Computed values

| crystal | space group | system | theory | remark | result |
|---|---|---|---|---|---|
| the reaction Zr(N(CH3)2)2* → Zr(N(CH3)2)* + N(CH3)2* on Al-terminated D023-ZrAl3(110) | - | - | harmonic transition-state theory on RPBE//rev-vdW-DF2 | a much lower path may exist; no saddle was found on the path | log10(k_f/s⁻¹) at 200 °C 2.0; log10(k_f/s⁻¹) at 300 °C 4.0; log10(k_f/s⁻¹) at 400 °C 5.4; lg(k_rev/s⁻¹) at 300 °C, site-normalised, unit coverages 0.7 |
| amorphous InGaZnO4 with 6.9 OH per nm² | - | band of the Ga-O stretch of O bonded to Ga and Si (one mode per cell) at the reacting site after the step O-SiH2(NHtBu)* + H2O → O-SiH2(OH)* + tBuNH2 (earlier: SiH2(NHtBu)2 binds at O-H and loses NHtBu as tBuNH2), 1.2 nm² cell | GGA-PBEsol | not checked against measurements; one small patch, and a learned potential made the glass; the product may have lower forms; rough, from few k-points | in-plane IR intensity per cell (x + y) 57 km/mol |
| sixfold-coordinated site on the α-AlF₃ (011̄2) surface | - | ligand transfer F* + BBr3 → Br* + BFBr2, which hands Br to a top Al atom (originally bonded to 6 F), 1.92 nm² cell | ωB97M-V//r²SCAN+rVV10 | r2SCAN+rVV10 missed its lab check on barriers | barrier height measured from the adsorbed state 0.57 eV; E_TS relative to the separated reactants -0.57 eV; transition-state energy relative to the adsorbed products 0.86 eV |
| bare (0001)-oriented cobalt surface | - | O atom (bonded to H and O, and to Co of the surface) of intact adsorbed H2O2, coverage 1.19 per nm² | RPBE ΔSCF on r²SCAN+rVV10 geometries | not checked against measurements; at best metastable, as a reacted form is lower | O 1s CLS (ref. O bonded to H and O in gaseous H₂O₂, work function of the adsorbate-free surface added) -3.28 eV |
| CH₃OH* → CH₂OH* + H* on Ru(101̄5) with 2.4 Me-amd per nm² | - | 1.69 nm² cell, Me-amd: N,N'-dimethylacetamidinate | r²SCAN+rVV10//rev-vdW-DF2 | the same calculation in rev-vdW-DF2 missed its lab check on clean surfaces' barriers | activation energy from the adsorbed reactant 0.59 eV; reverse activation barrier from the separately adsorbed products 0.87 eV |
| atomic Ir adsorbed on Al/Ir-terminated IrAl(110) precovered with 6.8 Al(CH3) per nm² | - | 1.02 nm² cell | rev-vdW-DF2 | the layer rearranges into a higher form than its reference, and a lower one may exist | adsorbate net charge from Bader charge analysis -2.87 e; ΔΦ_ads 0.66 eV; highest harmonic vibrational frequency of the adsorbate 148 cm-1 |
| amorphous Zn2SiO4 | - | reaction Si-O + NH3 → Si-NH2 + H-O of one molecule with one Si-O bond, at one 1.63 Å bond picked as typical, with the attacked Si bonded to 4 O, and the leaving O to 1 Si and 2 Zn at angles of 124° and 129° to the bond | transition-state theory on r²SCAN+rVV10 | not checked against measurements; a learned potential made the glass; other bonds change too; includes the molecule's move from another atom, where it may react more easily; the attacked bond doesn't fully break; no tunnelling or back reaction | decadic logarithm of the kinetic prefactor in s⁻¹ with the zero-point vibrational term at 25 °C 14.3; decadic logarithm of the kinetic prefactor in s⁻¹ with the zero-point vibrational term at 400 °C 13.5; decadic logarithm of the kinetic prefactor in s⁻¹ with the zero-point vibrational term at 900 °C 13.3 |
| Fe substituting for In, with H added, near the a-HfO₂/a-In₂O₃ interface | - | 3.0 Å into the amorphous In2O3 from interface 1 | HSE | one site in one model; includes a wider rearrangement of the stack; not checked against measurements | hydrogen binding energy with respect to interstitial H 4.9 Å into amorphous In₂O₃ (positive = bound), Fermi level at the valence-band maximum of amorphous In₂O₃ -0.19 eV; H dissociation energy to interstitial H 4.9 Å into a-In₂O₃, E_F at mid-gap of a-In₂O₃ -0.19 eV |
| gold interstitial in amorphous Si₃N₄ | - | mean over cells' lowest sites | r²SCAN | not checked against measurements; a learned potential made the glass; the guest binds to a flaw of the glass in some cells; charge or spin leaves the guest in some cells; inside a band | (+/2+) thermodynamic transition level above the valence band edge -0.24 eV |
| (101̄4) surface of MnCl₂ | - | reaction Mn* + Cl* + CF3COOH(g) → Mn(CF3COO)* + HCl(g) at a top Mn atom (originally bonded to 5 Cl), 1.58 nm² cell | HSE06-D3(BJ)//r²SCAN+rVV10 | not checked against measurements | reaction energy of the ligand uptake step 0.27 eV |
| Si3N4 on the polar faces of Al0.25Ga0.75N | - | Ga atom (bonded to 4 N at 1.92 to 1.95 Å; 2.2 Å from the defect's centre; 6.0 Å into the Al0.25Ga0.75N from the interface at the metal face (0001) of Al0.25Ga0.75N) at interstitial H (charge +1; 3.9 Å into the Al0.25Ga0.75N from the interface at the metal face (0001) of Al0.25Ga0.75N) in a stack | PBEsol ΔSCF on HSE06 geometries | atoms' shifts narrowly missed their lab check; one small model of the interface | Ga 2p core-level shift relative to the same atom in the defect-free structure 0.41 eV; Ga 2p ΔBE, initial-state part (with defect minus without, same atom) 0.39 eV; contribution of final-state screening to the gallium 2p XPS shift compared with the same atom without the defect 0.02 eV |
| bare Ta(110) | - | ordered monolayer of the carboxylic acid C13H23F3O2 (R-COOH → RCOO* + ½ H2, R = 12,12,12-trifluorododecyl), 3.72 molecules per nm², 2 per cell | BEEF-vdW on rev-vdW-DF2 geometries | this kind of calculation missed its lab check; such changes were mostly too negative; a carboxylate has bent over, and binds through its carbon too | work function shift ΔΦ on coating -0.18 eV |
| In-Ga-Zn oxide (amorphous, 3:2:1 metal atomic ratio) | - | Ga atom (bonded to 5 O; 2.94 Å from the defect) at interstitial H (charge -1; as H on metal; nearest metals In at 1.9 Å, In at 2.2 Å, In at 2.7 Å, In at 2.8 Å and Ga at 2.9 Å) | r²SCAN | not checked against measurements; a learned potential made the glass; usually not the lowest form at this charge; without the cell's charged background, about 0.2 eV higher per unit of positive charge; with the core hole its sign may differ | Ga 1s binding energy shift without final-state effects, relative to the Ga average in the defect-free film 0.09 eV; initial-state chemical shift of the Ga 1s XPS binding energy from the same atom's defect-free value 0.04 eV |
| zinc blende InP | F4̄3m | Nb substituting for In, in its lowest form at each charge | HSE | - | principal value of the isotropic elastic dipole tensor, P, for q = +2 and E_F = E_VBM (positive = expansive) 0.2 eV |
| VN | Fm-3m | in shear on (110) along [1-10], other stresses relaxed | GGA-PBEsol | not checked against measurements; in r2SCAN the structure is unstable, or nearly so, even before it's strained; earlier instabilities weren't tested | engineering shear strain γ_m corresponding to the stress maximum 21 % |
| ZrN | Fm3̄m | Sb diffusing by the vacancy mechanism, on N's site, paired with a vacancy of N | r²SCAN | - | q_Bader(Sb) at the transition state -1.47 e; Sb magnetic moment at the saddle point 0 μ_B; relaxation volume at the saddle point 32.5 Å3; minimum Sb-Zr distance at the transition state 2.54 Å; minimum Sb-N distance at the transition state 3.11 Å |